Computed values

Task: estimate the transition-state theory on rev-vdW-DF2//r2SCAN+rVV10 result for tetrakis(dimethylamido)hafnium adsorbed on a full inhibitor layer of ethanol (bound by EtOH + OH* → C2H5O* + H2O; 5.7 per nm²), less one molecule per cell, on (0001) surface of wurtzite CoO bearing 5.7 bridging OH groups per square nanometre, representing cobalt native oxide (1.40 nm² cell, gas at 10 Pa) (remark: not checked against measurements; this method nearly closes the oxide's gap; with estimated vibrations).
Answer: base-10 logarithm of the equilibrium fractional coverage of the intact adsorbate at 250 °C, without reactions -10.7

Task: estimate the transition-state theory on HSE06-D3(BJ)//r2SCAN+rVV10 result for H2 adsorbed on AlN(0001), with NH2 on three in four of the top Al atoms and NH3 on the rest, carrying the product of Ru(PhEt)(Et-chd) → Ru(PhEt)* + Et-chd (1.00 nm² cell, gas at 10 Pa) (remark: not checked against measurements; includes a rearrangement of the surface; the polar slab has an unscreened field; the precursor's own reaction is doubtful).
Answer: base-10 logarithm of the equilibrium fractional coverage of the intact adsorbate at 250 °C, without reactions -7.8

Task: estimate the transition-state theory on r2SCAN+rVV10 result for MoOCl4 adsorbed on bare Rh(111) slab (0.99 nm² cell, gas at 10 Pa) (remark: a lower, reacted state exists; r2SCAN+rVV10's magnetism here may be an artefact).
Answer: base-10 logarithm of the equilibrium fractional coverage of the intact adsorbate at 250 °C, without reactions 0.0

Task: estimate the transition-state theory on rev-vdW-DF2//r2SCAN+rVV10 result for TiBr4 adsorbed on a full inhibitor layer of aniline (bound by aniline → C6H6N* + ½ H2; 5.4 per nm²), less one molecule per cell, on bare Cu(111) (1.48 nm² cell, gas at 10 Pa) (remark: not checked against measurements; with estimated vibrations).
Answer: base-10 logarithm of the equilibrium fractional coverage of the intact adsorbate at 400 °C, without reactions -10.8

Q: What does transition-state theory on optB88-vdW//r2SCAN+rVV10 give for bis(ethylcyclopentadienyl)ruthenium adsorbed on a full inhibitor layer of acetone (bound by acetone → C3H5O* + ½ H2; 4.4 per nm²) on bare Ru(0001) slab (1.57 nm² cell, gas at 10 Pa) (remark: not checked against measurements; with estimated vibrations)?
A: The base-10 logarithm of the equilibrium fractional coverage of the intact adsorbate at 250 °C, without reactions is -6.2.

Q: What does transition-state theory on optB88-vdW//r2SCAN+rVV10 give for H2 adsorbed on amorphous Al2O3 with 7.2 OH per nm² plus the O-MoOF3* groups left by O-H* + MoOF4 → O-MoOF3* + HF (1.11 nm² cell, gas at 10 Pa) (remark: not checked against measurements; one patch of a glass that a learned potential made; the slab has a lower form)?
A: The base-10 logarithm of the equilibrium fractional coverage of the intact adsorbate at 250 °C, without reactions is -7.9.

Task: estimate the transition-state theory on HSE06-D3(BJ)//r2SCAN+rVV10 result for HfCl4 adsorbed on a full inhibitor layer of (dimethylamino)dimethyl(octyl)silane (bound by SiMe2(nOct)(NMe2) + H* → SiC10H23* + C2H7N; 2.8 per nm²) on amorphous SiO2 with 4.1 OH per nm² (1.45 nm² cell, gas at 10 Pa) (remark: not checked against measurements; one patch of a glass that a learned potential made; the slab has a lower form; with estimated vibrations).
Answer: base-10 logarithm of the equilibrium fractional coverage of the intact adsorbate at 250 °C, without reactions -5.9

Q: What does transition-state theory on rev-vdW-DF2//r2SCAN+rVV10 give for tetrakis(dimethylamido)hafnium adsorbed on a full inhibitor layer of pinacolborane (bound by HBpin + H* → BC6H12O2* + H2; 3.3 per nm²), less one molecule per cell, on amorphous HfO2 with 6.7 OH per nm² (1.19 nm² cell, gas at 10 Pa) (remark: not checked against measurements; one patch of a glass that a learned potential made; with estimated vibrations)?
A: The base-10 logarithm of the equilibrium fractional coverage of the intact adsorbate at 250 °C, without reactions is -8.1.

Task: estimate the transition-state theory on r2SCAN+rVV10 result for triethylaluminium adsorbed on a full inhibitor layer of butanethiol (bound by BuSH → C4H9S* + ½ H2; 6.1 per nm²) on bare W(110) slab (1.48 nm² cell, gas at 10 Pa) (remark: not checked against measurements; with estimated vibrations).
Answer: base-10 logarithm of the equilibrium fractional coverage of the intact adsorbate at 250 °C, without reactions -9.3

Q: What does transition-state theory on r2SCAN+rVV10 give for Mo(C6H6)2 adsorbed on TiN(111) covered by a complete O layer continuing the N sublattice, with H on one third of the O atoms (0.93 nm² cell, gas at 10 Pa) (remark: not checked against measurements; a structure isn't fully relaxed)?
A: The base-10 logarithm of the equilibrium fractional coverage of the intact adsorbate at 250 °C, without reactions is -3.9.

Task: estimate the transition-state theory on optB88-vdW//r2SCAN+rVV10 result for Mo(C6H6)2 adsorbed on a full inhibitor layer of acetylacetone (enol) (bound by Hacac + NH2* → C5H7O2* + NH3; 3.4 per nm²) on amorphous Si3N4, surface groups: 4.3 NH2/nm² + 4.3 NH/nm² (1.16 nm² cell, gas at 10 Pa) (remark: not checked against measurements; a structure isn't fully relaxed; one patch of a glass that a learned potential made; the slab has a lower form; with estimated vibrations).
Answer: base-10 logarithm of the equilibrium fractional coverage of the intact adsorbate at 250 °C, without reactions -6.0

Q: What does transition-state theory on rev-vdW-DF2//r2SCAN+rVV10 give for bis(ethylcyclopentadienyl)ruthenium adsorbed on a full inhibitor layer of (dimethylamino)trimethylsilane (bound by SiMe3(NMe2) → SiC4H12N* + CH3*; 1.1 per nm²) on bare WC(0001), ending in W (0.88 nm² cell, gas at 10 Pa) (remark: not checked against measurements; crowded by its periodic images; with estimated vibrations)?
A: The base-10 logarithm of the equilibrium fractional coverage of the intact adsorbate at 250 °C, without reactions is -6.9.

Q: What does transition-state theory on rev-vdW-DF2//r2SCAN+rVV10 give for H2 adsorbed on disordered RuO2 layer on Ru(0001), with 3.8 OH per nm² (a model of ruthenium's native oxide), carrying the product of O-H* + MoO2Br2 → O-MoO2Br* + HBr (1.57 nm² cell, gas at 10 Pa) (remark: not checked against measurements; its electronic state is in doubt; one patch of a glass that a learned potential made)?
A: The base-10 logarithm of the equilibrium fractional coverage of the intact adsorbate at 250 °C, without reactions is -7.5.

Task: estimate the transition-state theory on HSE06-D3(BJ)//r2SCAN+rVV10 result for H2 adsorbed on amorphous TiO2 with 4.1 OH per nm², carrying the product of Mo(C6H6)2 → Mo(C6H6)* + C6H6 (1.46 nm² cell, gas at 10 Pa) (remark: not checked against measurements; one patch of a glass that a learned potential made; the precursor's own reaction is doubtful).
Answer: base-10 logarithm of the equilibrium fractional coverage of the intact adsorbate at 250 °C, without reactions -8.4

Task: estimate the transition-state theory on HSE06-D3(BJ)//r2SCAN+rVV10 result for tricarbonyl(trimethylenemethane)ruthenium adsorbed on a full inhibitor layer of butylphosphonic acid (bound by BuPO3H2 + OH* → PC4H10O3* + H2O; 3.4 per nm²) on amorphous MoO3 with 4.1 OH per nm² (a model of molybdenum's native oxide) (1.46 nm² cell, gas at 10 Pa) (remark: not checked against measurements; one patch of a glass that a learned potential made; with estimated vibrations).
Answer: base-10 logarithm of the equilibrium fractional coverage of the intact adsorbate at 250 °C, without reactions -9.5

Q: What does transition-state theory on HSE06-D3(BJ)//r2SCAN+rVV10 give for SiHCl3 adsorbed on H-passivated Ge(100)-2×1 with each dimer atom bonded to one H (1.28 nm² cell, gas at 10 Pa) (remark: not checked against measurements)?
A: The base-10 logarithm of the equilibrium fractional coverage of the intact adsorbate at 250 °C, without reactions is -8.3.